First-principles data

Within Boltzmann equation in PET-MAD, on a structure that the potential relaxed and DFT didn't, Cs2Hg2CdSnTe6 (space group C2/c) (temperature: 300) is found to have an average phonon linewidth-to-frequency ratio at 300 K from the Boltzmann transport equation with a machine-learned interatomic potential of 13.70 %.
Within r2SCAN+U, a (10-10)-oriented CdZnMo3O8 surface (space group P6_3mc) is found to have a surface energy σ of 1.79 J/m^2.
Within r2SCAN+rVV10, a (31-1)-oriented BiV3O9 surface (space group C2/c) is found to have a surface energy σ of 0.63 J/m^2.
Within r2SCAN+rVV10, Po3Se4 (space group P2/c) (remark: the magnetic order is undecided) is found to have a maximum local magnetic moment of 0.36 μ_B, a spontaneous magnetization of 0.04 T, an absolute value of the spin polarization at EF of 58 % and a lowest energy among non-FM spin configurations, referenced to FM of 0.0 meV per magnetic atom.
a (103)-oriented LiThSb2 surface (space group P4/nmm) was studied in r2SCAN+rVV10, where its surface energy σ equals 0.98 J/m^2.
Within revTPSS, SrBi4Ta2O11Te (space group Pmc2_1) is found to have a calculated Eg (direct) of 1.41 eV.
wurtzite lithium bromide was studied in DD-r2SCANH with spin-orbit coupling, where its energy by which the lowest direct gap exceeds the band gap with the DD-r2SCANH functional equals 0.00 eV.
Within HSE06, PbLa2Te4 (space group I-42d) is found to have a calculated band gap of 1.78 eV.